Formula, Symmetry, Functional, Result, expt.
Ba2BiRuO6, "R-3, no. 148", r2SCAN, volumetric mass density 7.42 g/cm³; formation energy with respect to competing phases -12 meV per atom; cohesive energy (E_coh) 5.02 eV per atom, -
Ba3Sn2O5(OH)4, C2/m, r2SCAN, volumetric mass density 6.10 g/cm³; formation energy with respect to competing phases 40 meV per atom; cohesive energy (E_coh) 4.69 eV per atom, -
ZrRhZn2, "Fm-3m, no. 225", r2SCAN, volumetric mass density 8.81 g/cm³; cohesive energy (E_coh) 3.99 eV per atom; density of states at the Fermi energy 0.376 per eV per atom, -
rhombohedral BaCeO3, -, r2SCAN, volumetric mass density 6.30 g/cm³; formation energy with respect to competing phases -36 meV per atom; cohesive energy (E_coh) 6.33 eV per atom, BaCeO3 (tetragonal): density 6.363 g/cm³
YCo4B4, "P42/nmc, no. 137", r2SCAN, volumetric mass density 7.06 g/cm³, -
Zr5Ge2Te4, "R-3m, no. 166", PBE, volumetric mass density 6.76 g/cm³; formation energy with respect to competing phases 51 meV per atom; cohesive energy (E_coh) 5.21 eV per atom; density of states at the Fermi energy 0.65 per eV per atom, -
MgBeO2, "I-42d, no. 122", r2SCAN, volumetric mass density 3.00 g/cm³; formation energy with respect to competing phases 150 meV per atom; cohesive energy (E_coh) 5.62 eV per atom, -
MgS, "P63/mmc, no. 194", r2SCAN, volumetric mass density 2.22 g/cm³; formation energy with respect to competing phases 48 meV per atom; cohesive energy (E_coh) 3.96 eV per atom, "MgS (Fm-3m): density 2.68 g/cm³ (pycnometry), cohesive energy 4 eV per atom (from formation heats)"
Li2VF4, "Imma, no. 74", r2SCAN+U, volumetric mass density 3.15 g/cm³, -
NaBaP, P-62m, LAK, volumetric mass density 3.68 g/cm³; formation energy with respect to competing phases -67 meV per atom, -
MnNb2S4, "Cc, no. 9", r2SCAN+rVV10, volumetric mass density 4.97 g/cm³; formation energy with respect to competing phases -20 meV per atom; cohesive energy (E_coh) 5.49 eV per atom, "Mn0.5NbS2 (alloy, hexagonal): density 4.71 g/cm³"
Mg2PCl, "Pna21, no. 33", r2SCAN+rVV10, volumetric mass density 1.95 g/cm³; formation energy with respect to competing phases 196 meV per atom; cohesive energy (E_coh) 3.27 eV per atom, -
Rb2CuAuC4, P-3m1, r2SCAN, volumetric mass density 3.15 g/cm³; formation energy with respect to competing phases 345 meV per atom; cohesive energy (E_coh) 4.68 eV per atom, -
Li2ZrN2, "P-3m1, no. 164", r2SCAN, volumetric mass density 4.38 g/cm³; formation energy with respect to competing phases -114 meV per atom; cohesive energy (E_coh) 5.00 eV per atom, -
Li2VF6, "P42/mnm, no. 136", r2SCAN+U, volumetric mass density 3.19 g/cm³; formation energy with respect to competing phases -47 meV per atom, -
double perovskite Y2CoRuO6, -, r2SCAN, volumetric mass density 6.35 g/cm³; formation energy with respect to competing phases 54 meV per atom; cohesive energy (E_coh) 6.16 eV per atom, -